Crystal  Space group  System  Theory  Remark  Result
Ta2Li8O9  P-1, No. 2  -  r2SCAN with HSE06 band edges  only lower bounds  EC − EF at the n-type dopability limit 0.21 eV
Li2Pt  P6/mmm  (10-11) surface, ending in Li over Pt  DFT-r2SCAN  -  outward relaxation of surface Li atoms relative to the slab center 0.50 Å
β-Ga2O3  C2/m  Zr on Ga's site, site 4i at 0.34 0 0.19  DFT-HSE06  further charges may be stable  trap level Et − Ev (+/0) 4.18 eV; trap depth Ec − Et (+/0) 0.03 eV
TbLiSe2  R-3m, No. 166  N(Se), at the allowed chemical potentials that minimize its formation energy  r2SCAN with HSE06 band edges  further charges may be stable  formation energy (EF = Eg/2) 1.28 eV